Computed values

When Co at the fcc Rh Σ5 (310)[001] symmetric tilt GB (X_Rh substitutional at the GB, distance to GB plane 2.3 Å, one X atom per 0.91 nm²) is calculated with DFT-r2SCAN (remark: this method missed its lab check), the solute binding energy relative to a substitutional site in bulk Rh, negative if bound is -0.04 eV.